the reaction cyclo[CH(SiCl2)CHCHCHCH]* → (Cp)* + SiCl2* on Si-terminated Mo3Si(110) was studied in optB88-vdW//rev-vdW-DF2 (remark: not checked against measurements), where its reaction energy E_rxn, non-interacting separate adsorbates equals 0.41 eV. Within r2SCAN + transition-state theory with a kT/h prefactor, an O vacancy near the interface of La-doped HfO2/SiO2 on Si(001) (1.8 Å into the amorphous HfO2 from interface 2, the first interface of SiO2 with HfO2, total charge +1, reaction: H in the O vacancy → the vacancy + H on a nearby anion) (remark: one path at one site in one model; the products have a lower arrangement; not checked against measurements) is found to have a log10 of the reverse-reaction rate per second with zero-point vibrational energy correction, 125 °C of 5.3 and a log10 of the reverse-reaction rate per second with zero-point vibrational energy correction, 400 °C of 8.6. Within rev-vdW-DF2, an adlayer of dmbd on Ru/Si-terminated CsCl-type RuSi(110) (1.7 nm² cell, dmbd: 2,3-dimethylbutadiene) (remark: not checked against measurements) is found to have an average E_ads at 0.6 adsorbates/nm², negative for exothermic adsorption of -1.52 eV, an average E_ads at 1.2 adsorbates/nm², negative for exothermic adsorption of -1.45 eV, an average E_ads at 1.8 adsorbates/nm², negative for exothermic adsorption of -1.28 eV and an average E_ads at 2.4 adsorbates/nm², negative for exothermic adsorption of -1.11 eV. Within LAK on r2SCAN geometries, a Ga atom (bonded to 4 O; 3.56 Å from the defect) at an O vacancy (charge 0; the missing O was bonded to 1 In, 1 Ga and 1 Zn; nearest metals Zn at 1.7 Å, In at 2.0 Å, Ga at 2.6 Å, Zn at 3.2 Å and Ga at 3.6 Å) in amorphous 1:3:2 indium-gallium-zinc oxide (remark: such values missed their lab check; a learned potential made the glass) is found to have a gallium-71 quadrupolar coupling C_Q of 15.6 MHz. The reaction Si3H8(g) + H* → SiH3* + Si2H6(g) (exchange with a surface group; the two bonds swap partners) at a surface Ge atom on H-covered Ge(110) (1.36 nm² supercell) was studied in ωB97M-V//r2SCAN+rVV10 with a CCSD(T) cluster correction (remark: not checked against measurements), where its E_ads before reaction (negative = bound) equals -0.44 eV, its reaction energy ΔE, separated reactants → separated products equals -0.35 eV, its reaction energy from separated reactants to adsorbed products, before desorption equals -0.69 eV and its E_des of the gaseous product equals 0.34 eV. gaseous Hf(NH2) (name: amidohafnium) was studied in ωB97X-D3(BJ), where its q_Hirshfeld(Hf) equals 0.17 e, its Hirshfeld fragment charge of the amide (NH2) ligand equals -0.17 e, its Hirshfeld spin on Hf equals 0.99 and its spin population of the amido fragment from Hirshfeld analysis equals 0.01. Within r2SCAN-D4/SMD//B3LYP-D4, the aqueous cleavage of the Si-B bond of SiH2(OH)-BH3⁻ (a cluster model of boron-doped silicon) by OH⁻ (3 further explicit waters, etchant at 1 mol/L, direct path with no adduct) (remark: this method missed its lab check; continuum solvation is poor at so high a charge) is found to have a free energy of activation ΔG_act (25 °C, max. rise from reactants or any prior minimum) of 135.9 kJ/mol and a log10 of the reaction rate per bond in 1/s from the Eyring equation at 25 °C with 1 M etchant of -11.0. a free-standing (100) film of 2 cation layers cut from polar orthorhombic (Pca21) Hf0.5Zr0.5O2 (polar axis c, Hf and Zr in alternate planes, with 2 H2O taken up on each face per 26 Å² cell) was studied in r2SCAN+rVV10 (remark: not checked against measurements), where its effective coordination number in cation layer 1, counted from the positively polarized surface equals 6.5 and its effective coordination number in cation layer 2, counted from the positively polarized surface equals 6.4. Within r2SCAN on HSE06 geometries, C on Si's site next to N on Si's site in diamond cubic Si in Fd-3m (charge 0, spin 1/2, about C3v symmetry, nucleus: Si with 4 Si at 2.35 to 2.36 Å, 4.03 Å from the atom with the most spin, mean of 3 alike) (remark: sensitive to the k-mesh; the isotropic part lacks core polarization) is found to have a Fermi-contact hyperfine coupling a for silicon-29 of 4.50 MHz and an A_dip(²⁹Si) (A∥ = A_iso + 2A_dip) of -0.66 MHz. CuAl2 in I4/mcm (0.2 at.% excess Al) was studied in PBEsol + transition-state theory with r2SCAN vibrations (remark: the same calculation in r2SCAN missed its lab check on diffusion in compounds; a lower path may exist), where its diffusion activation energy Q of Al in the c direction at 300 °C (net atomic transport, not tracer) equals 1.20 eV, its log10 D_Al (cm²/s) at 100 °C, ∥ c, net transport, not tracer equals -21.1, its log10 D_Al (cm²/s) at 300 °C, ∥ c, net transport, not tracer equals -15.4 and its log10 D_Al (cm²/s) at 400 °C, ∥ c, net transport, not tracer equals -13.8. The reaction SiCl2(g) + Cl* → SiCl3* (insertion in a surface bond) at a surface Ge atom next to Si on chlorine-passivated silicon (001) surface with 2×1 periodicity (2.36 nm² supercell) was studied in ωB97M-V//r2SCAN+rVV10 with a CCSD(T) cluster correction (remark: not checked against measurements), where its surface reaction barrier from the adsorbed reactant, E_act equals 0.40 eV, its ETS − E(separated reactants) equals 0.09 eV, its reverse barrier height Eb,rev equals 2.12 eV and its Ea,overall (largest energy increase from any state to a later one) equals 0.40 eV. Within rev-vdW-DF2//r2SCAN+rVV10, the reaction O-H* + HfCp2Me2 → O-Hf(C5H5)2Me* + CH4 (HfCp2Me2 = bis(cyclopentadienyl)dimethylhafnium) on Cu native-oxide surrogate, Cu2O(100) with 5.6 bridging OH per square nanometer (surface cell area 1.43 nm²) (remark: not checked against measurements) is found to have a final-state energy with products adsorbed, relative to reactants at infinite separation of -2.36 eV, an overall reaction energy, separated reactants to separated products of -2.18 eV and a product desorption energy of 0.18 eV.